Task: estimate the r²SCAN+U+rVV10 shifted to the HSE06 gap result for the rubidium lead manganese bromide RbPbMnBr5 (C2/c).
Answer: energy at which direct absorption first reaches 1 per micrometre 4.13 eV, calculated absorption onset energy minus bandgap 0.13 eV, energy at which direct absorption first reaches 10 per micrometre 4.43 eV, direct-transition absorption coefficient α(589 nm) 0.00 per μm and ideal solar cell efficiency for a 0.5 μm thick absorber with direct absorption only 0.0 %

Task: estimate the r²SCAN result for Er3Pt intermetallic (Pnma).
Answer: plasma energy ħω_p 1.96 eV, Fermi velocity vF (rms) 2.07 ×10⁵ m/s, figure of merit ρ0λ 28.9 ×10⁻¹⁶ Ω m², minimum plasma frequency 1.90 eV, largest principal plasma frequency 2.04 eV and resistivity–mean free path product along the best axis 25.2 ×10⁻¹⁶ Ω m²

Q: What does HSE06 give for Mn2Se3S (Pm)?
A: The calculated band gap in one spin channel is 1.59 eV.

Q: What does r²SCAN+rVV10 give for the francium beryllium telluride Fr2BeTe2 (Ibam)?
A: The formation energy from the elements is -0.94 eV per atom.

Task: estimate the r²SCAN+rVV10 shifted to the HSE06 gap result for C11H8Cl2CuN2O (P-1).
Answer: refractive index at 589 nm in a direction 40° from the a axis 1.70, refractive index for 589 nm light polarised at an angle of 31° to the b-axis 1.99 and refractive index at 589 nm at 21° to the c axis 2.02

Task: estimate the r²SCAN shifted to the HSE06 gap result for Al3BN4 (Cm).
Answer: RI (long-wavelength limit) 2.05, ion-clamped dielectric constant 4.20, n(589 nm) 2.08, double refraction at long wavelengths 0.026, birefringence Δn at 589 nm 0.029 and Abbe number 44

Q: What does r²SCAN give for Sc5IrPt4 intermetallic (P4/mmm)?
A: The absorption cross section per particle volume (C_abs/V) for a small sphere immersed in water, 400 to 700 nm is 31 μm²/μm³ and the absorption cross section per particle volume (C_abs/V) for a small sphere immersed in water, 700 to 1350 nm is 5.2 μm²/μm³.

Q: What does r²SCAN+rVV10 give for the cadmium manganese aluminum selenide CdMnAl4Se8 (P-4)?
A: The electron mass m* in the basal (ab) plane is 0.40 m0 and the conduction-band effective mass along c is 0.48 m0.

Task: estimate the r²SCAN result for Sc3AuC (Imma).
Answer: bare conduction-electron plasma energy Ep 2.35 eV, smallest eigenvalue of the unscreened plasma frequency tensor 1.95 eV, lowest plasmon frequency 7.53 eV, αs (opaque sample) 55 %, luminous transmittance of a 10 nm thick film 29 % and hyperbolic window width 0.00 eV

Q: What does r²SCAN give for the lanthanum nickel antimonide LaNiSb (P63/mmc)?
A: The shear modulus is 34.4 GPa, the Young's modulus E is 91.1 GPa, the Poisson ratio is 0.33, the ρ_calc is 7.42 g/cc, the bulk modulus −V(∂P/∂V) is 85.0 GPa and the universal elastic anisotropy (AU) is 0.40.

Q: What does r²SCAN give for ZrPdAgAl intermetallic (F-43m)?
A: The Bader partial charge averaged over Zr sites is 1.64 e, the Bader partial charge averaged over Pd sites is -1.53 e, the Bader partial charge averaged over Ag sites is -0.99 e and the Bader partial charge averaged over Al sites is 0.88 e.

Task: estimate the r²SCAN+U shifted to the HSE06 gap result for MnOF (Imma).
Answer: real part of the refractive index for E ∥ a at 589 nm 2.21, refractive index nb at 589 nm 1.59 and n (E ∥ c, λ = 589 nm) 1.97